Calculated properties

## alpha′-Ga2S3 (No. 9)
DFT (r2SCAN) results
shear elastic modulus: 26 GPa
modulus of elasticity: 65 GPa

## La2Be2O5 (C2/c)
DFT (PBEsol) results
shear elastic modulus: 80 GPa
modulus of elasticity: 204 GPa

## yttrium indium oxide Y6In3O2 (No. 139)
r2SCAN+rVV10 results
shear elastic modulus: 34 GPa
modulus of elasticity: 88 GPa

## hafnium zirconium oxide HfZr3O (No. 146)
DFT (r2SCAN) results
shear elastic modulus: 67 GPa
modulus of elasticity: 172 GPa

## Sc2PtSi (Fm-3m)
DFT (r2SCAN) results
shear elastic modulus: 27 GPa
modulus of elasticity: 74 GPa

## calcium copper zinc phosphide Ca2CuZn2P3 (No. 194)
r2SCAN+rVV10 results
shear elastic modulus: 54 GPa
modulus of elasticity: 132 GPa

## CoNbO4 (I41md)
DFT (r2SCAN) results
shear elastic modulus: 111 GPa
modulus of elasticity: 288 GPa

## copper manganese oxide Cu11Mn13O32 (No. 12)
r2SCAN+U results
shear elastic modulus: 55 GPa
modulus of elasticity: 149 GPa

## LiNiBO3 (C2/c)
r2SCAN+U results
shear elastic modulus: 39 GPa
modulus of elasticity: 104 GPa

## sodium strontium manganese nitride Na3SrMnN3 (No. 148)
DFT (r2SCAN) results
shear elastic modulus: 35 GPa
modulus of elasticity: 88 GPa

## LiSnCl3 (R-3)
r2SCAN+rVV10 results
shear elastic modulus: 3 GPa
modulus of elasticity: 9 GPa

## titanium phosphide TiP (No. 194)
DFT (r2SCAN) results
shear elastic modulus: 98 GPa
modulus of elasticity: 241 GPa